Computed values

Crystal, Symmetry, Case, Theory, Remark, Surface energy σ [J/m2], measured
hexagonal Zn2SSe, "P63mc, no. 186", "(10-10) facet, 6.8-Å-thick slab", SevenNet-0 (machine-learned potential), -, 0.38, -
zinc-blende GaN, F-43m, "(110) surface, 4.8 Å film", GGA-PBEsol, -, 2.02, -
4H-Cu, "P63/mmc, no. 194", "(0001) facet, 10.4-Å-thick slab", MS2, doubtful: it includes the strain energy of another functional's geometry, 1.69, Cu (Fm-3m): mean surface energy 1.78 J/m²
rhombohedral Hf2Zr2CN3, "R3m, no. 160", "(11-20) facet, 8.1-Å-thick slab", PET-OMat-S (machine-learned potential), -, 2.51, -
tetragonal W4BO, "I-4m2, no. 119", "(100) facet, 8.7-Å-thick slab", GGA-PBE, -, 1.98, -
rhombohedral Fe2O3, "R-3c, no. 167", "(10-11) facet, 7.8-Å-thick slab", GGA-PBEsol, -, 1.65, "Fe2O3 (haematite, R-3c): mean surface energy 1.357 J/m² (surface free energy in vacuo)"
tetragonal SrAuSi3, "I4mm, no. 107", "(100) facet, 4.5-Å-thick slab", GGA-PBE, -, 0.71, -
monoclinic Sc2InAlN4, "C2/m, no. 12", "(010) facet, 4.8-Å-thick slab", DFT-LDA, doubtful: it includes the strain energy of another functional's geometry, 2.77, -
TiTaRu2, Fm-3m, "(110) surface, 6.6 Å film", GGA-PBE, -, 2.25, -
θ-Al2Cu, -, "(101) facet, 9.4-Å-thick slab", GGA-PBE, doubtful: it includes the strain energy of another functional's geometry, 1.12, -
orthorhombic Zn5SeTe4, "Imm2, no. 44", "(100) facet, 8.5-Å-thick slab", PBE+D3, doubtful: it includes the strain energy of another functional's geometry, 0.49, -
tetragonal WSi2, -, "(100) facet, 8.1-Å-thick slab", GGA-PBE, -, 2.66, -
Li3Sb, P63/mmc, "(11-20) surface, 9.1 Å film", GGA-PBE, doubtful: it includes the strain energy of another functional's geometry, 0.62, -
MoSn2, P6222, "(0001) surface, 9.8 Å film", SCAN, doubtful: it includes the strain energy of another functional's geometry, 1.15, -
hexagonal NbS, "P-6m2, no. 187", "(11-20) facet, 9.8-Å-thick slab", GGA-PBEsol, -, 1.53, -
wurtzite ZnS, -, "(10-10) facet, 6.7-Å-thick slab", Stillinger-Weber (force field), -, 1.03, -
KNO3, R3m, "(11-20) surface, 11.0 Å film", PBE+D3, doubtful: it includes the strain energy of another functional's geometry, 0.29, -
tetragonal Li3Ag2, "P4/mmm, no. 123", "(110) facet, 4.5-Å-thick slab", PBE+D4, doubtful: it includes the strain energy of another functional's geometry, 0.79, -
rhombohedral AlBAs2, "R3m, no. 160", "(11-20) facet, 5.5-Å-thick slab", GGA-PBEsol, -, 0.62, -
rhombohedral Al5N2P2As, "R3m, no. 160", "(11-20) facet, 3.6-Å-thick slab", GGA-PBEsol, -, 0.34, -
orthorhombic TiAl4, "Immm, no. 71", "(001) facet, 14.0-Å-thick slab", EAM (force field), -, 0.90, -
tetragonal KAg2AsO4, "I-42m, no. 121", "(100) facet, 5.9-Å-thick slab", SevenNet-0 (machine-learned potential), -, 0.25, -
cubic CdO, "Fm-3m, no. 225", "(001) facet, 9.4-Å-thick slab", RPBE, -, 0.54, "CdO (Fm-3m): mean surface energy 0.5 J/m² (rough surface enthalpy from heat of dissolution of powder, heat of solution calorimetry)"
monoclinic Sc3In2AlN6, "C2/m, no. 12", "(100) facet, 14.3-Å-thick slab", GGA-PBEsol, -, 2.05, -